Formula & Space group & System & Functional & Remark & Result \\
\hline
pristine Ru(0001) & - & reaction RuO4 → RuO3* + O* at a full inhibitor layer of HCOOH (bound by HCOOH → CHO2* + ½ H2; 7.6 per nm²), 1.57 nm² periodic slab model & rev-vdW-DF2//r2SCAN+rVV10 & not checked against measurements; other bonds change too & reaction energy from the separated reactants to the adsorbed products -0.45 eV \\
interstitial F at the coincidence interface of tetragonal MoSi2(110) with Ti(0001) & - & one solute atom per 0.71 nm², matched at 4:9 surface cells, rotated by 0.1°, Ti strained by 2.8% and 2.5% & r²SCAN & not checked against measurements; an idealized interface, with no sites tried inside the Ti & E_seg,min (bulk interstitial reference in MoSi₂, negative = bound) -6.02 eV \\
regular O atom near the interface of HfO2/SiO2 on Si(001) & - & 1.3 Å into the amorphous SiO2 from interface 4, the lower (001) face of Si against SiO2, total charge +1, reaction: H in a bond of the channel → H on the interface's O & r²SCAN & one path at one site in one model; only H's modes are counted; not checked against measurements & forward-barrier shift from zero-point motion with hydrogen -0.055 eV; ΔZPE of the forward barrier for D -0.039 eV; ZPE(transition state) − ZPE(final state) for hydrogen -0.161 eV; zero-point shift of the backward barrier, ²H -0.114 eV; ZPE correction to the reaction energy (H) 0.106 eV; reaction ZPE change, products minus reactants, with D 0.075 eV \\
antiparallel bilayer of GaSe-type AlS on H-MoTe2 midway between AbA BaaB and AbA CbbC stacking & - & stacking sequence read from the bottom up, capital letters denote anions, lattice-matched by strain & r2SCAN+rVV10 & not checked against measurements & energy relative to AbA BaaB stacking 18.16 meV per unit cell; interlayer distance between facing atomic planes 3.578 Å; ΔV (top vacuum − bottom vacuum) 72.0 mV \\
the gas-phase dissociative ionization e⁻ + WF4Cl2 → WF4Cl⁺ + Cl + 2 e⁻ & - & - & ωB97M-V//ωB97X-D3(BJ) & not checked against measurements & thermodynamic threshold energy at 0 K 11.75 eV \\
EI fragmentation NS + e⁻ → S⁺ + N + 2e⁻ in the gas phase & - & - & B2GP-PLYP-D3(BJ)//ωB97X-D3(BJ) & not checked against measurements & thermodynamic threshold energy at 0 K 14.92 eV \\
Al₂O₃ & R-3c & cleavage along the (10-11) plane, corundum lattice, split between atomic layers spaced by 0.44 Å, exposing oxygen on each side & r²SCAN & - & rigid-body separation energy E_sep at a crack opening of 1.05 Å 4.545 J/m^2; rigid-body separation energy E_sep at a crack opening of 1.4 Å 5.661 J/m^2; rigid-body separation energy E_sep at a crack opening of 1.9 Å 6.609 J/m^2; rigid-body separation energy E_sep at a crack opening of 2.6 Å 7.196 J/m^2; rigid-body separation energy E_sep at a crack opening of 3.6 Å 7.444 J/m^2; rigid separation energy in the large-separation limit 7.505 J/m^2 \\
rupture of the Si–N linkage upon OH⁻ attack on Si(NH₂)₃–NHSiF₃ (a molecular model of silicon nitride) in aqueous media & - & plus 3 explicit H2O, etchant conc. 1 M, proceeding associatively & PBE0-D3(BJ)/SMD//B3LYP-D4 & this method missed its lab check; the change with temperature is unreliable; ωB97M-V's Si-N barriers are far below those from measured etch rates & base-10 logarithm of the per-bond Eyring rate in s⁻¹ at 80 °C and an etchant concentration of 1 mol L⁻¹ 1.1 \\
α-quartz SiO₂(0001) with a geminal silanol density of 9.7 × 10^14 OH/cm² & - & etch step (*O)2Si(OH)2 + HCl(g) → (*O)SiCl(OH)2 + *OH (HCl breaking the Si-O back bond), in-plane supercell area: 1.44 nm2 & rev-vdW-DF2//r2SCAN+rVV10 & r2SCAN+rVV10 missed its lab check on barriers & forward activation barrier starting from the adsorbed reactant 1.72 eV; energy of the TS referenced to the separated reactants 1.50 eV; barrier height for the reverse reaction 0.45 eV; max_(i<j) (E_j − E_i) along the reaction path 1.72 eV \\
(42-63) twin boundary of WC-structured TaN & - & - & r²SCAN & not checked against measurements; a lower structure may exist & work of separation from the relaxed surface energies of the pristine crystal 3.68 J/m^2 \\
an isolated pair of neutral Be and Mg atoms & - & lowest electronic state found, the interaction energy over the bare nuclei's repulsion & scalar-relativistic r2SCAN & not checked against measurements & ratio of the interatomic potential to the unscreened nuclear Coulomb repulsion at 2 Å 0.00331; ratio of the interatomic potential to the unscreened nuclear Coulomb repulsion at 2.2 Å 0.00149; ratio of the interatomic potential to the unscreened nuclear Coulomb repulsion at 2.4 Å 0.000166; ratio of the interatomic potential to the unscreened nuclear Coulomb repulsion at 2.6 Å -0.000537 \\
solution-phase exchange [MoO₃(OH)]⁻ + C₆H₈O₇ ⇄ [MoO₂(C₆H₆O₇)(OH)]⁻ + H₂O (solvent: water) & - & ligand, in any protonation state: citrate & LC-ωPBE-D3(BJ)/SMD//B3LYP-D4 with no outer waters & not checked against measurements, and ωB97M-V/SMD's mean absolute error on binding constants is 8.1 log units & logarithmic equilibrium constant log K at 25 °C 7.5 \\